Computed values

Within PBEsol on rescaled r2SCAN geometries, the In_Cu–Rh_Cu defect pair in Cu (space group Fm-3m, no. 225) (separated by 4.42 Å, their lattice sites by 4.37 Å, 2 host atoms adjacent to both, 108-site supercell) (remark: the same calculation in r2SCAN missed its lab check on indium's pairs in Cu and Ag) is found to have an E_bind (> 0 attractive, < 0 repulsive) of 0.034 eV.